In experiments on NbC (Fm-3m), the mean surface energy is 2.35 J/m². the rock-salt NbC(100) surface (Fm-3m) (NbC-terminated, with NbC beneath) was studied in DFT-r2SCAN, where its surface energy equals 1.54 J/m2.
Within DFT-r2SCAN, the Gd2BaO4(111) surface (Fd-3m) (terminated by a half layer of Gd, with Ba beneath) is found to have a surface energy of 1.12 J/m2.
the Sn5S6(110) surface (C2/m) (S-terminated, with Sn and S beneath) was studied in r²SCAN+rVV10, where its surface energy equals 0.25 J/m2.
the KOH·4H2O(11-1) surface (P21/c) (O-terminated, with KH3 beneath) was studied in r²SCAN+rVV10, where its surface energy equals 0.29 J/m2.
the B2 RhY(100) surface (terminated by a half layer of Y, with Rh beneath) was studied in DFT-r2SCAN, where its surface energy equals 1.81 J/m2.
Within DFT-r2SCAN, the ZnBa3ON2(100) surface (P4/mmm) (terminated by a half layer of Ba2O, with BaZnN2 beneath) (remark: The ionisation energy lies outside the usual range, so it may be wrong) is found to have a surface energy of 0.53 J/m2.
the Pd2Ni(103) surface (I4/mmm) (Pd2Ni-terminated, with Pd2Ni beneath) was studied in DFT-r2SCAN, where its surface energy equals 1.55 J/m2.
Within DFT-r2SCAN, the Ga2Co21B6(100) surface (Fm-3m) (terminated by a half layer of Ga, with B beneath) is found to have a surface energy of 2.36 J/m2.
Within DFT-r2SCAN, the Ni2TbB2(101) surface (C2/c) (NiB-terminated, with Tb beneath) is found to have a surface energy of 2.36 J/m2.
Within DFT-r2SCAN, the RhGaO3(10-14) surface (R-3) (O-terminated, with 2 O beneath) is found to have a surface energy of 1.84 J/m2.
Within r²SCAN+U, the Ta2MnZn2O8(010) surface (C2/c) (terminated by 4 O, with 2 O beneath) is found to have a surface energy of 1.14 J/m2.
the VBeLa3S7(11-20) surface (P63) (La-terminated, with LaS2 beneath) was studied in DFT-r2SCAN, where its surface energy equals 0.79 J/m2.
Within DFT-r2SCAN, the VB3(0001) surface (R-3m) (B-terminated, with B and V beneath) is found to have a surface energy of 4.05 J/m2.
Within DFT-r2SCAN, the (10-11) surface of ErHg3 (P63/mmc) (ending in 2 Hg over ErHg) is found to have a surface energy of 0.79 J/m2.
the Al7Ni3(100) surface (Im-3m) (terminated by a half layer of Al, with NiAl4 beneath) was studied in DFT-r2SCAN, where its surface energy equals 1.71 J/m2.
Within r²SCAN+rVV10, the Ba2SiP2(001) surface (P21/c) (Si-terminated, with Ba beneath) is found to have a surface energy of 0.77 J/m2.
the Cu3Y3Sb4(100) surface (I-43d) (terminated by a half layer of Y2Cu2, with 2 Sb beneath) was studied in DFT-r2SCAN, where its surface energy equals 1.21 J/m2.
the HgAg2GeS4(001) surface (I-42m) (terminated by a half layer of Ag, with 2 S beneath) was studied in DFT-r2SCAN, where its surface energy equals 0.29 J/m2.
Within DFT-r2SCAN, the GeSe2O6(010) surface (P21/c) (O-terminated, with O, Se, O and Ge beneath) is found to have a surface energy of 0.69 J/m2.
Within DFT-r2SCAN, the Ti2CaO5(100) surface (Pbam) (terminated by 2 O, with Ca and TiO2 beneath) is found to have a surface energy of 1.10 J/m2.
the RuRhS4(001) surface (P21/c) (terminated by 2 S, with RhRu beneath) was studied in DFT-r2SCAN, where its surface energy equals 0.70 J/m2.
Within DFT-r2SCAN, the AuPd2Zr2(100) surface (Cmcm) (terminated by a half layer of Au, with Zr beneath) is found to have a surface energy of 1.77 J/m2.
Within DFT-r2SCAN, the cubic Laves phase Fe2Lu(111) surface (terminated by a half layer of Fe, with Lu beneath) is found to have a surface energy of 1.77 J/m2.
the AgDySe2(010) surface (P212121) (Se-terminated, with Se and DyAg beneath) was studied in DFT-r2SCAN, where its surface energy equals 0.55 J/m2.
Within r²SCAN+rVV10, the ordered Sr0.5Ca0.5Se(10-17) surface (R-3m) (terminated by a half layer of Sr, with Se beneath) is found to have a surface energy of 0.82 J/m2.
Within DFT-r2SCAN, the Ni2YB2(101) surface (C2/c) (NiB-terminated, with Y beneath) is found to have a surface energy of 2.37 J/m2.
The (20-1) surface of Sb2O5 (C2/c) (ending in O (out of 3 O) over half a plane of Sb, O, 2 O (out of 3 O) and O) was studied in DFT-r2SCAN (remark: The electron affinity lies outside the usual range, so it may be wrong), where its surface energy equals 1.32 J/m2.
Within DFT-r2SCAN, the M'-TaTmO4(001) surface (terminated by a half layer of O, with a half layer of O and O beneath) is found to have a surface energy of 1.38 J/m2.
the BaNi2P2O8(0001) surface (R-3) (terminated by a half layer of Ba, with O beneath) was studied in r²SCAN+U, where its surface energy equals 0.74 J/m2.
the Zn3Pt2La(10-11) surface (P6/mmm) (terminated by a half layer of Zn, with Pt beneath) was studied in DFT-r2SCAN, where its surface energy equals 1.30 J/m2.
Within r²SCAN+U, the (010) surface of K2Mn(SO4)2·2H2O (P-1) (ending in H over O) is found to have a surface energy of 0.16 J/m2.
the WYN3(010) surface (Ama2) (N-terminated, with W beneath) was studied in DFT-r2SCAN, where its surface energy equals 0.75 J/m2.